With PBE+D3, we obtain for Rb substituting for Sr in SrMgSe2 (space group R-3m) (under -1.5% of biaxial strain in the (0001) plane ({111} on the underlying cubic axes), 1 in 7) (remark: doubtful: it includes the strain energy of another functional's geometry) a substitution energy of 3.1 eV.
Calculations on a Mg atom occupying a Ga lattice site (Mg_Ga) in GaInCu2O4 (space group P-3m1, #164) (1 of 4 replaced) with DFT (PBE) yield a substitution energy of -1.5 eV.
With rev-vdW-DF2, we obtain for Ti substituting for Sb (site 1 of 2) in GeSb2S4 (space group R3m) (1 in 8) a substitution energy of -2.5 eV.
With vdW-DF-cx, we obtain for a Bi atom occupying a Si lattice site (Bi_Si) (site 4 of 5) in Ge7Si5 (space group P3m1, #156) (1 of 15 replaced) (remark: doubtful: it includes the strain energy of another functional's geometry) a substitution energy of 1.3 eV.
With DFT (r2SCAN), we obtain for a Cu atom occupying a Sn lattice site (Cu_Sn) in tetragonal tin(II) oxide (1 of 16 replaced) (remark: doubtful: it includes the strain energy of another functional's geometry) a substitution energy of 1.6 eV.
Calculations on a Sn atom occupying a P lattice site (Sn_P) in HgNa4P2 (space group R-3m, #166) (1 of 8 replaced) with DFT-LDA yield a substitution energy of 1.4 eV.
With DFT (r2SCAN), we obtain for a Se atom occupying a P lattice site (Se_P) in Al4PAs3 (space group R3m, #160) (1 of 4 replaced) a substitution energy of 0.8 eV.
Calculations on a Ga atom occupying an Al lattice site (Ga_Al) in C15 Al2Ca (1 of 16 replaced) with MACE-MPA-0 (machine-learned potential) yield a substitution energy of -0.2 eV.
Calculations on Hg substituting for Cu in stannite CuZn2GaSe4 (space group I-42m) (1 in 4) with SevenNet-l3i5 (machine-learned potential) yield a substitution energy of 0.5 eV.
Calculations on N substituting for O (site 1 of 6) in LaGd3O6 (space group Pm) (1 in 18) with MACE-MPA-0 (machine-learned potential) yield a substitution energy of 4.7 eV.
Calculations on Sb substituting for Sn (site 1 of 3) in Sn5Ge11 (space group Pmm2) (1 in 10) with DFT (PBE) (remark: doubtful: it includes the strain energy of another functional's geometry) yield a substitution energy of 0.3 eV.
With DFT (r2SCAN), we obtain for a Bi atom occupying a Sn lattice site (Bi_Sn) in SnNaP (space group P6_3mc, #186) (1 of 8 replaced) a substitution energy of 1.1 eV.
Calculations on a S atom occupying a Te lattice site (S_Te) (site 2 of 3) in Sc2TeSe (space group P3m1, #156) (1 of 9 replaced) with PET-OMat-S (machine-learned potential) (remark: doubtful: it includes the strain energy of another functional's geometry) yield a substitution energy of -1.4 eV.
With DFT-LDA, we obtain for an In atom occupying a Ni lattice site (In_Ni) in SnNiSb2 (space group R3m, #160) (1 of 7 replaced) a substitution energy of -1.1 eV.
Calculations on an In atom occupying a Sn lattice site (In_Sn) in SnMg2GeO6 (space group R3, #146) (1 of 4 replaced) with DFT (PBE) yield a substitution energy of 2.1 eV.
With DFT-LDA, we obtain for a Ge atom occupying an Al lattice site (Ge_Al) in scandium orthoaluminate (ScAlO3) (space group R32, #155) (1 of 8 replaced) (remark: doubtful: it includes the strain energy of another functional's geometry) a substitution energy of 5.5 eV.
With DFT (PBE), we obtain for a Sn atom occupying a Si lattice site (Sn_Si) in ThCr2Si2-type Ir2YSi2 (1 of 10 replaced) (remark: doubtful: it includes the strain energy of another functional's geometry) a substitution energy of 2.3 eV.
With DFT-LDA, we obtain for an I atom occupying a Te lattice site (I_Te) (site 2 of 3) in diarsenic tritelluride (As2Te3) (space group C2/m, #12) (1 of 18 replaced) (remark: doubtful) a substitution energy of -0.5 eV.
With DFT (r2SCAN), we obtain for an Al atom occupying a Si lattice site (Al_Si) in Ge4Si (space group R-3m, #166) (1 of 14 replaced) (remark: doubtful) a substitution energy of 0.1 eV.
Calculations on a Zr atom occupying a Ti lattice site (Zr_Ti) in TiTa3C4 (space group P4/mmm, #123) (1 of 4 replaced) with PET-OMat-S (machine-learned potential) yield a substitution energy of 0.2 eV.
With DFT (PBE), we obtain for Se substituting for As (site 3 of 4) in GaAl5As6 (space group Pmm2) (1 in 24) (remark: doubtful: it includes the strain energy of another functional's geometry) a substitution energy of 0.4 eV.
With DFT (r2SCAN), we obtain for a Mn substitutional (Mn_Fe) in alpha-elemental iron (1 of 32 replaced) (remark: doubtful: it includes the strain energy of another functional's geometry) a substitution energy of 0.7 eV.
Calculations on Sb substituting for Se in AgTlSe (space group Pnma) (1 in 8) with DFT (PBE) yield a substitution energy of 1.2 eV.
Calculations on a Sb atom occupying a Ge lattice site (Sb_Ge) (site 4 of 5) in PbGe7 (space group Pmm2, #25) (1 of 28 replaced) with DFT (r2SCAN) yield a substitution energy of 0.5 eV.